Computed values

| Crystal | Space group | System | Method | Remark | Result |
|---|---|---|---|---|---|
| interstitial Ta in amorphous Al₂O₃ | - | charge +2, Fermi level at mid-gap, mean over cells' lowest sites | DD-PBE0 on r²SCAN geometries | not checked against measurements; a learned potential made the glass | solution energy relative to an isolated Ta atom -6.65 eV |
| polar orthorhombic HfO₂ | No. 29 | N dopant on an O site complexed with a N dopant on an O site, charge +1, spin 1/2, on the O site with 3 Hf at a mean 2.10 Å and the O site with 3 Hf at a mean 2.10 Å, about C1 symmetry, nucleus: Hf with 6 O at 2.04 to 2.25 Å and 1 N at 2.35 Å, 3.2 Å from the atom with the most spin | r²SCAN on HSE06 geometries | the electron may be partly the host's own | net unpaired spin inside the atomic Voronoi polyhedron 0.036 electrons |
| amorphous In-Ga-Zn oxide (In:Ga:Zn = 10:1:1) | - | Ga atom (neighbours O at 1.85, 1.89 and 1.92 Å; H at 1.56 Å; nearest metal In at 3.05 Å; 1.56 Å from the defect) at an O vacancy holding one H (charge 0; as H on metal; the missing O was bonded to 2 In and 1 Ga; nearest metals In at 2.1 Å, Ga at 2.2 Å, In at 2.4 Å, Zn at 3.8 Å and In at 3.9 Å) | LAK on r²SCAN geometries | not checked against measurements; a learned potential made the glass; it may ionize in a larger cell; the isotropic part lacks core polarization; this form is never the stable one in HSE06 | ⁶⁹Ga isotropic hyperfine coupling constant 113 MHz; smallest-magnitude principal value of the ⁶⁹Ga hyperfine tensor 105 MHz; intermediate-magnitude ⁶⁹Ga A-tensor principal component 107 MHz; largest-magnitude principal component of the gallium-69 hyperfine interaction 128 MHz |
| C6H8 (1,3-cyclohexadiene) adsorbed on Mo(110) precovered by 10.7 CO per nm² | - | 1.12 nm² cell, chd: 1,3-cyclohexadiene | RPBE//rev-vdW-DF2 | the same calculation in rev-vdW-DF2 missed its lab check on clean surfaces; it binds differently on the clean surface | shift in adsorption energy vs. the clean surface (positive if weaker) 1.07 eV |